First-principles data

monoclinic La4 P1 Pd1 S1 Se1 (space group P2/m, #10)
functional: PBEsol
bulk modulus: 77 GPa

monoclinic Au1 Ba4 Sr1 (space group P21/m, #11)
functional: LDA
remark: doubtful: it includes the strain energy of another functional's geometry
energy of formation: -0.06 eV per atom

cubic Ag1 Ni4 Zr1 (space group F-43m, #216), neutral Ag antisite on the Ni site, supercell size: 24 atoms, reference: pure elements
functional: vdW-DF-C09
remark: doubtful: it includes the strain energy of another functional's geometry
defect formation energy: 1.20 eV

Li2MgCoF6 (space group R3)
functional: PBEsol
elastic constant C44: 38.57 GPa
largest spin moment on one atom: 2.617 μB
Poisson's ratio (Hill average): 0.290
longitudinal speed of sound in a polycrystal: 6.097 km/s
transverse speed of sound in a polycrystal: 3.314 km/s
elastic Debye temperature: 508.4 K